Calculated properties

At the GGA-PBEsol level, CsO16SbTe3Zn4 (P-1, triclinic) shows a ρ_calc of 5.64 g/cm³ and a ΔE vs. competing phases of 53 meV per atom. At the r²SCAN level, Ni2Ir3Zn3 (Amm2) shows a ρ_calc of 14.05 g/cm³, a ΔE vs. competing phases of 143 meV per atom, a cohesion energy of 4.44 eV atom⁻¹ and a N(E_F) of 0.75 per eV per atom. According to LAK, BaSrMgP2 (Cmc21) has a ρ_calc of 3.55 g/cm³ and a ΔE vs. competing phases of 57 meV per atom. At the GGA-PBEsol level, Sr4ThB10C10 (P4/m) shows a ρ_calc of 4.74 g/cm³, a ΔE vs. competing phases of 2 meV per atom and a N(E_F) of 0.16 per eV per atom. According to r2SCAN+U, As8Cr8O48Sn7Ti (C2, monoclinic) has a ρ_calc of 5.97 g/cm³. At the r2SCAN+rVV10 level, Ba2BiO5Rh (Cmcm, orthorhombic) shows a ρ_calc of 7.89 g/cm³, a ΔE vs. competing phases of 89 meV per atom and a cohesion energy of 4.98 eV atom⁻¹. At the r2SCAN+U level, La3MoO7 (P2_12_12_1, orthorhombic) shows a ρ_calc of 6.31 g/cm³ and a ΔE vs. competing phases of -5 meV per atom. At the r²SCAN level, Ba4O12Te2Ti (R-3m, rhombohedral) shows a ρ_calc of 5.72 g/cm³ and a cohesion energy of 5.11 eV atom⁻¹. At the r²SCAN level, AgCo2O4 (P2/m, monoclinic) shows a ρ_calc of 5.78 g/cm³, a ΔE vs. competing phases of 38 meV per atom, a cohesion energy of 4.40 eV atom⁻¹ and a N(E_F) of 0.28 per eV per atom. According to r²SCAN, scheelite-type barium tungstate (I4_1/a, tetragonal) has a ρ_calc of 6.33 g/cm³, a ΔE vs. competing phases of -91 meV per atom and a cohesion energy of 6.44 eV atom⁻¹. When it is measured, the density is 6.4 g/cm³ (tetragonal). At the r2SCAN+rVV10 level, CaSnTe2 (Fd-3m, cubic) shows a ρ_calc of 5.31 g/cm³, a ΔE vs. competing phases of 53 meV per atom and a cohesion energy of 3.72 eV atom⁻¹. According to r²SCAN, CoNi3Pt2 (C2/m, monoclinic) has a ρ_calc of 13.85 g/cm³, a ΔE vs. competing phases of 45 meV per atom, a cohesion energy of 5.05 eV atom⁻¹ and a N(E_F) of 0.82 per eV per atom.